crystal; space group; system; theory; remark; result; observed
180°-twisted heterobilayer of PtSe2 atop ZrS2 with the stacking sequence AbC AcB; -; site letters run upward, cations lowercase and anions uppercase, layers constrained to equal in-plane lattice constants; rev-vdW-DF2; not checked against measurements; "electrostatic potential step (vacuum above minus below) 25.7 mV; interlayer shear mode of rigid layers 16.6 cm-1; interlayer breathing mode of rigid layers 34.4 cm-1"; -
β-Si3N4; P63/m; Ge on N's site, on the N site with 3 Si neighbours at a mean 1.73 Å, net spin 0 μB at charge +3 and 1 μB at charge +2, in a metastable form at charge +3; HISS; "a lower electronic state was found; one charge is never the lowest (negative U); such values missed their lab check"; "relaxation energy (charge +3, from the geometry of charge +2) 1.42 eV; relaxation energy (charge +2, from the geometry of charge +3) 1.95 eV"; -
Si(100)-(2×1), with one Cl on each dimer atom; -; "etch step (*Ge)(*Si)SiCl2 + Cl2(g) → (*Si)SiCl3 + *GeCl (Cl2 breaking the Si-Ge back bond; once the site has reacted with 1 Cl2; Ge in place of one of the site's Si neighbours), 1.18 nm² cell"; RPBE//r2SCAN+rVV10; "not checked against measurements; includes the strain of a crowded layer"; "adsorption energy before reaction (negative if bound) 0.33 eV; reaction energy (from the separated reactants to the product) -1.11 eV"; -
vacant O site in low-density amorphous InGaZnO4 (mass density 4.75 g/cm³); -; 168-atom cell, configuration 7; HSE06 (relaxed in HSE06) + transition-state theory with r2SCAN prefactors; "a learned potential made the glass; not checked against measurements"; "log10 of the defect's diffusivity in cm²/s (charge +2, at 100 °C) -25.1; log10 of the defect's diffusivity in cm²/s (charge +2, at 200 °C) -20.4; log10 of the defect's diffusivity in cm²/s (charge +2, at 300 °C) -17.4; log10 of the defect's diffusivity in cm²/s (charge +2, at 400 °C) -15.3"; -
rs-Al0.67Sc0.33N with 2.08 cation% La; -; zero pressure, one Al31Sc16LaN48 SQS; DFT-LDA; the same calculation in HSE06 missed its lab check; computed band gap (counting any defect levels) 0.96 eV; -
fragmentation of a free SiO molecule into Si⁺ + O⁻ by inelastic electron scattering; -; -; PBE0-D3(BJ)//ωB97X-D3(BJ); not checked against measurements; thermochemical threshold energy at 0 K 14.66 eV; -
Ir(111) bearing 5.9 terrace Cl per nm²; -; etch step *IrCl2 + *Cl → IrCl3(g) (the Ir is an adatom, and takes Cl from the terrace), in-plane supercell area: 1.02 nm2; r2SCAN+rVV10; -; zero-point correction to the activation barrier -0.01 eV; -
Zn5Rh8B4; Cmmm; r²SCAN meta-GGA geometry, axes labelled b, a, c from longest to shortest; LAK + Boltzmann transport with a constant mean free path; "the same calculation in r2SCAN missed its lab check; so anisotropic that a polycrystal's value can lie far from the mean"; "apparent carrier density from the size of the mean Hall coefficient at 295 K 3.72 ×10²² cm⁻³; Hall mobility at 295 K per nm of mean free path 0.908 cm²/(V s)"; -
PtSi; Pnma; (001)-oriented surface, outer planes as cut: Si/Pt/Pt/Si at depths of 0.0/0.7/1.3/2.0 Å, axes: 5.7 × 3.6 × 6.0 Å; optB88-vdW//rev-vdW-DF2; not checked against measurements; work function 4.95 eV; PtSi (Pnma): work function 5.4 eV (approximate mid-value of reported values)
SiF3I adsorbed on Si-terminated C54-TiSi2(111); -; -; detailed balance with unit sticking on optB88-vdW//rev-vdW-DF2; the same calculation in rev-vdW-DF2 missed its lab check on binding energies; "log10 of the desorption rate constant in s⁻¹ (200 °C) 12.4; log10 of the desorption rate constant in s⁻¹ (300 °C) 12.9; log10 of the desorption rate constant in s⁻¹ (400 °C) 13.3"; -
W self-diffusion along the Σ17 (530)[001] symmetric tilt grain boundary in bcc W; -; -; r2SCAN meta-GGA; this method missed its lab check; "formation energy of the W vacancy 1.49 eV; formation energy of the W self-interstitial 1.76 eV"; -
Ni_Si in MoSi2(112) (tetragonal phase, Si termination, depth 2.5 Å); -; -; rev-vdW-DF2; -; "height of Ni above the clean surface's top atoms -2.38 Å; displacement of Ni from the lattice site 0.13 Å; distance from Ni to the nearest Si 2.29 Å; distance from Ni to the nearest Mo 2.67 Å; Bader charge of Ni -0.35 e; largest displacement of a host atom 0.20 Å"; -
OH-terminated amorphous HfO2 (6.7 OH nm⁻²); -; "trichloro(cyclopentadienyl)hafnium adsorbed on a full inhibitor layer of (dimethylamino)trimethylsilane (bound by SiMe3(NMe2) + H* → SiC3H9* + C2H7N; 2.5 per nm²), at a gas pressure of 10 Pa, in a 1.19 nm² simulation cell"; transition-state theory on HSE06-D3(BJ)//r2SCAN+rVV10; "not checked against measurements; one patch of a glass that a learned potential made; with estimated vibrations"; log10 of the equilibrium fractional coverage by the intact molecule, ignoring reactions (250 °C) -5.7; -
amorphous indium gallium zinc oxide with an atomic ratio of In:Ga:Zn = 1:1:2; -; "Zn atom (neighbours O at 1.91, 1.93, 2.02 and 2.32 Å; nearest metal Zn at 3.11 Å; 4.58 Å from the defect) at an O vacancy (charge +1; the missing O was bonded to 2 Ga and 1 Zn; nearest metals Ga at 1.6 Å, Ga at 2.0 Å, Zn at 2.3 Å, Zn at 3.5 Å and Ga at 3.6 Å)"; HSE06 on r2SCAN geometries; "a learned potential made the glass; this form is never the stable one in HSE06"; "net s spin on the atom (in its PAW sphere) 0.002 electrons; net p spin on the atom (in its PAW sphere) 0.003 electrons; net d spin on the atom (in its PAW sphere) 0.001 electrons"; -
SnRhZr; P-62m; r2SCAN-relaxed structure; r2SCAN + Boltzmann transport with a constant mean free path; "this method missed its lab check; so anisotropic that a polycrystal's value can lie far from the mean"; "ordinary weak-field Hall coefficient at 295 K (negative if electron-like) (field along a) 15.5 ×10⁻¹⁰ m³/C; ordinary weak-field Hall coefficient at 295 K (negative if electron-like) (field along c) 35.9 ×10⁻¹⁰ m³/C; ordinary weak-field Hall coefficient at 295 K (negative if electron-like) (averaged over directions) 22.3 ×10⁻¹⁰ m³/C"; -
amorphous indium gallium zinc oxide with an atomic ratio of In:Ga:Zn = 4:1:1; -; "O atom (bonded to 2 In and 2 Ga; 3.35 Å from the defect) at an O vacancy (charge +2; the missing O was bonded to 2 In and 2 Ga; nearest metals Ga at 2.2 Å, In at 2.3 Å, In at 2.5 Å, Ga at 2.8 Å and Zn at 3.3 Å)"; LAK on r2SCAN geometries; "such values missed their lab check; a learned potential made the glass; includes a lasting rearrangement of the glass"; quadrupole coupling C_Q of ¹⁷O 3.69 MHz; -